La5BiSb4 in Immm, orthorhombic was studied in r2SCAN+rVV10, where its colour CIELAB (L*) equals 67, its colour CIELAB (a*) equals -1, its colour CIELAB (b*) equals -1 and its colour CIELAB (C*) equals 1. Within r2SCAN, Li2MgPd2ZnGa2 in P-4m2, tetragonal is found to have an energy of formation of -0.54 eV per atom. Ba2CuAg in Amm2, orthorhombic was studied in r2SCAN, where its mean Bader charge (Ba) equals 1.05 e, its mean Bader charge (Cu) equals -0.98 e and its mean Bader charge (Ag) equals -1.13 e. Sr2RhAs2 in C2/m, monoclinic was studied in r2SCAN+rVV10, where its reflectance (450 nm) equals 32 %, its reflectance (550 nm) equals 34 %, its reflectance (633 nm) equals 38 % and its reflectance (650 nm) equals 40 %.